First-principles data

Calculations on the gas-phase reaction GeH2Cl2 → GeHCl2 + H with a collision-limit estimate on ωB97M(2)//PBE0-D3(BJ) (remark: not checked against measurements) yield a log₁₀ of the upper-bound high-pressure-limit rate coefficient in s⁻¹ at 200 °C of -20.6, a log₁₀ of the upper-bound high-pressure-limit rate coefficient in s⁻¹ at 300 °C of -14.0 and a log₁₀ of the upper-bound high-pressure-limit rate coefficient in s⁻¹ at 400 °C of -9.3.

With r²SCAN with semicore states, we obtain for an In atom (bonded to 6 O at 2.09 to 2.36 Å) in amorphous InGaZnO4 cooled from the melt at 270 K/ps (pristine, quenched model 7) (remark: such values missed their lab check, which had only other elements; a learned potential made the glass) a nuclear quadrupole interaction constant C_Q(¹¹⁵In) of 133 MHz.

With r²SCAN, we obtain for migration of the Al interstitial in molybdenum phosphide (MoP) [P-6m2, No. 187] a Bader charge on Al in the most stable configuration of 2.12 e, a m_Al, lowest-energy state of 0.0 μ_B, a defect relaxation volume in the ground state of 15.7 Å³, a shortest Al-P distance in the lowest-energy state of 2.15 angstrom and a shortest Al-Mo distance in the lowest-energy state of 2.51 angstrom.

Calculations on the reaction BH3(g) → BH2* + H* (dissociative adsorption) at the two atoms of one dimer (bare Si and bare Si) on clean Si(001)-2×1, with one As atom just under the site (2.36 nm² cell) with r²SCAN+rVV10 yield a r(B-Si), bond formed, in the product geometry of 1.95 angstrom and a r(H-Si), bond formed, in the product geometry of 1.50 angstrom.

With rev-vdW-DF2, we obtain for MoO2Cl2* → MoO2Cl* + Cl* on Mo(110) precovered with 23.2 B/nm² (surface cell area 1.12 nm²) (remark: this method missed its lab check on clean surfaces' barriers) an energy barrier for the surface reaction from the adsorbed initial state of 0.48 eV, a saddle-point energy with respect to the gaseous reactant of -1.35 eV and a transition-state energy relative to that on the clean surface, both referenced to the gas phase of 3.14 eV.

Calculations on the reaction Rh(cyclo[CCHCHCHCH])(C2H4)2* → Rh(C2H4)2* + cyclo[CCHCHCHCH]* on Rh(211) with r²SCAN+rVV10//rev-vdW-DF2 (remark: this method puts whole depositions too far uphill; a pose with a barely broken bond is lower; the slab's lower magnetic state isn't used) yield a ΔE of reaction with adsorbates at infinite separation of -0.22 eV.

With LDA, we obtain for an SnS-type monolayer of GeSe (at +1% biaxial strain, relaxed from a polar start) (remark: not checked against measurements) a lattice constant along the armchair direction of 4.066 angstrom, an a_zigzag of 3.952 angstrom, a thickness measured from the bottom atomic plane to the top atomic plane of 2.60 angstrom, an in-plane polar displacement of the cations along the armchair (AC) direction of 0.266 angstrom, a 2D in-plane polarisation of 300 pC/m and a mean effective charge of a metal cation over its polar off-centre shift of 5.6 e.

With B2GP-PLYP-D3(BJ)//ωB97X-D3(BJ), we obtain for ion-pair production in the gas phase (e + GeBr3I → GeBr2I⁺ + Br⁻ + e) (remark: not checked against measurements) a thermodynamic threshold energy at 0 K of 7.65 eV.

With r²SCAN+rVV10, we obtain for fluorinated m-HfO2(001), with 7.6 bridging F per nm², after adsorbing 5.7 HF per nm² (1.05 nm² surface cell) (remark: a rebuilt layer, which a real surface needn't reach; from a provisional projection; the starting surface has a lower form) a mean F-Hf ICOHP for added F bonded to 1 Hf of -6.20 eV and an average F–Hf ICOBI of added F atoms coordinated to 1 Hf of 0.69.

With PBE0-D3(BJ), we obtain for the gas-phase reaction AlH2(CH3CH(CH3)O) → AlH(CH3CH(CH3)O) + H (remark: not checked against measurements) a reaction enthalpy Δ_rH at T = 298 K of 332.5 kJ mol⁻¹ and an entropy change of the reaction at 298 K and 1 bar of 117 J/(mol K).

Calculations on the reaction C2H3O2* + H2O → AcOH + OH* at a full inhibitor layer of acetic acid (bound by AcOH → C2H3O2* + ½ H2; 7.4 per nm²) on bare W(110) (1.48 nm² cell, gas at 10 Pa) with transition-state theory on rev-vdW-DF2//r²SCAN+rVV10 (remark: r2SCAN+rVV10 missed its lab check on layers' densities and losses; a higher saddle may lie on the way; an unconfirmed saddle; an upper limit) yield an Arrhenius activation energy referenced to the adsorbed state at 250 °C of 2.27 eV, a lg(k/s⁻¹) for the reaction starting from the adsorbed state, 250 °C of -10.6, a log10(k_rev/s⁻¹) at 250 °C of 1.7 and a lg of the reactive collision probability at the surface at 250 °C of -25.9.

With B2GP-PLYP-D3(BJ)//ωB97X-D3(BJ), we obtain for the gas-phase electron-impact dissociative ionization SiH2FCl + e⁻ → F⁺ + SiH2Cl + 2e⁻ (remark: not checked against measurements) a thermodynamic threshold energy at 0 K of 23.91 eV.

With scalar-relativistic CCSD(T), we obtain for an isolated neutral O–Lu atom pair (lowest electronic state found, relative to the separated-atom limit) (remark: not checked against measurements) a potential energy of interaction with the atoms 0.2 Å apart of 8985.4 eV, a potential energy of interaction with the atoms 0.25 Å apart of 5472.4 eV, a potential energy of interaction with the atoms 0.3 Å apart of 3552.2 eV, a potential energy of interaction with the atoms 0.35 Å apart of 2373.8 eV, a potential energy of interaction with the atoms 0.4 Å apart of 1627.2 eV and a potential energy of interaction with the atoms 0.45 Å apart of 1147.7 eV.

Calculations on gaseous Ni(PF3)2 with PBE0-D3(BJ) yield a Ni-P bond distance, center to ligand of 2.036 angstrom, an IAO partial charge of the central Ni atom of -0.03 e and a QTAIM atomic charge q(Ni) at the central atom of 0.06 e.

Calculations on Cu2MgY2 [P4/mbm, No. 127] (relaxed using the r2SCAN functional) with PBEsol yield a (ρ₀λ)_a, constant mean free path of 12.0 ×10⁻¹⁶ Ω m², a ρ₀λ product along c (constant mean free path approximation) of 13.0 ×10⁻¹⁶ Ω m² and a resistivity-mean free path product ρλ in the constant-λ approximation (from the orientationally averaged conductivity) of 12.3 ×10⁻¹⁶ Ω m².

Calculations on the antipolar Pbca polymorph of HfO2 co-substituted with yttrium (6.25% of metal sites) and silicon (3.12% of metal sites) and compensated by oxygen vacancies (1.56% of oxygen sites) (fully relaxed Hf29Y2SiO63 supercell, one special quasi-random structure) with PBEsol (remark: not checked against measurements) yield an energy relative to the polar orthorhombic Pca2_1 phase of -9.7 meV per formula unit.